{"compound": "monoclinic AlBP2", "space_group": "Cm", "method": "GGA-PBE", "density of states within about 0.2 eV of the Fermi energy [states/eV per atom]": 0.194}
{"compound": "tetragonal BaPbSn2O6", "space_group": "P4/mmm", "system": "pressurized to 10 GPa", "method": "GGA-PBEsol", "remark": "doubtful", "mh* (harmonic average over directions) [m_0]": 1.354}